* LuY<sub>2</sub>La<sub>3</sub>O<sub>9</sub> in #156, nitrogen incorporated on the oxygen sublattice (NO) (next to 2 La, 1 Lu and 1 Y), 11.1% N: DFT (PBEsol) (remark: doubtful) computed largest energy gap near the Fermi level 0.560 eV
* SbSe<sub>2</sub>, bismuth incorporated on the selenium sublattice (BiSe) (3-fold site) in a sheet, 1 in 48: DFT (PBEsol) unit-cell edge length a 4.031 Å, lattice parameter b 15.36 Å, thickness d from the bottommost to the topmost atom 3.781 Å, mean distance between the dopant and its 3 nearest neighbours 3.021 Å, per-atom area change ΔA/A<sub>0</sub> 0.099 %
* Pt<sub>8</sub>Sc<sub>2</sub>As in #123, neutral platinum vacancy (VPt) (site 3 of 3), 33-atom cell, from the pure elements: SevenNet-l3i5 (machine-learned potential) defect formation enthalpy ΔH<sub>f</sub> 0.81 eV
* W<sub>3</sub>B in #63, neutral tungsten vacancy (VW) (11-fold site), 24-atom cell, B-rich: BEEF-vdW (remark: doubtful: it includes the strain energy of another functional's geometry) defect formation enthalpy ΔH<sub>f</sub> 2.76 eV
* ordered In<sub>0.5</sub>Al<sub>0.5</sub>N in #160: DFT (r2SCAN) unit-cell edge length a 3.302 Å, unit cell dimension c 32.89 Å
* PbO(010) slab in #19, 8.2 Å film: DFT (r2SCAN) CBM depth below vacuum 2.18 eV
* MoMg<sub>3</sub>O<sub>6</sub> in #148, neutral hydrogen at an interstitial site (H<sub>i</sub>), 40-atom cell: mBEEF total spin moment per cell 0.999 μB, largest atomic spin magnetic moment 0.789 μB
* SrZnCl4 in I41/a, (001) surface, 10.7 Å film: hybrid DFT (HSE06) computed smallest direct gap 5.923 eV
* La<sub>6</sub>GeBi<sub>2</sub>Te<sub>3</sub> in #12, neutral bismuth self-interstitial (Bi<sub>i</sub>), 36-atom cell, from the pure elements: DFT (PBEsol) defect formation enthalpy ΔH<sub>f</sub> 1.67 eV
* V3Rh5 in Amm2: OFR2 DOS near E<sub>F</sub> (about ±0.4 eV) 1.008 states/eV per atom
* PbSn<sub>3</sub>Cd<sub>2</sub>Be<sub>2</sub>As<sub>8</sub> in #5: DFT (r2SCAN) mixing energy relative to BeCdSn<sub>2</sub>As<sub>4</sub> and BeCdPb<sub>2</sub>As<sub>4</sub> in the I-4 structure -1.901 meV atom⁻¹
* ordered NaCdAs<sub>0.5</sub>P<sub>0.5</sub> in #115: DFT (r2SCAN) computed bandgap energy 0.22 eV
* RhZrSc<sub>4</sub>(110) slab in #12, 6.3 Å film: BEEF-vdW DOS near E<sub>F</sub> (about ±0.2 eV) 1.216 states/eV per atom
* ordered Y<sub>2</sub>Se<sub>0.5</sub>S<sub>1.5</sub>Te in #5: DFT (PBEsol) (remark: doubtful) effective mass of electrons 0.37 m_e
* CoLaGe<sub>2</sub>(001) slab in #63, 6.3 Å film: hybrid DFT (HSE06) (remark: doubtful: it includes the strain energy of another functional's geometry) E<sub>surf</sub> 1.28 J m⁻²
* ordered Ba<sub>0.5</sub>Sr<sub>0.5</sub>Al(110) slab in #63, 8.8 Å film: HSEsol DOS near E<sub>F</sub> (about ±0.2 eV) 0.797 states/eV per atom